First-principles data

1. Hf2Ni4Si4Ti (Immm): OFR2 density of states within about 0.4 eV of the Fermi level 0.411 states/eV per atom
2. AgLaSeSrTe2 (Cmcm): DSH calculated widest gap near the Fermi level 1.929 eV, calculated gap between filled and empty levels 1.929 eV
3. Ga6Y (P4/nbm): r2SCAN+rVV10+SOC density of states within about 0.4 eV of the Fermi level 0.181 states/eV per atom
4. ordered Sn0.5Ge0.25Si0.25 (Pm), neutral native Sn interstitial, 24-atom cell, from the pure elements: DFT-PBEsol formation energy 1.64 eV